Calculated properties

| Compound | System | Functional | Remark | Core-level O 1s binding-energy shift (relative to its element's mean in the defect-free film) [eV] |
|---|---|---|---|---|
| low-density amorphous InGaZnO₄ (4.75 g/cm³) | O atom (of a hydroxyl; neighbours In at 2.12 Å (which has 5 O), In at 2.40 Å (5 O); H at 0.979 Å; 0.98 Å from the defect) at interstitial H (charge +1; as a hydroxyl; nearest metals In at 2.6 Å, In at 2.6 Å, In at 3.0 Å, Ga at 3.0 Å and Zn at 3.3 Å) | HSE06 ΔSCF on r2SCAN geometries | a learned potential made the glass; without the cell's charged background, about 0.2 eV higher per unit of positive charge | 1.39 |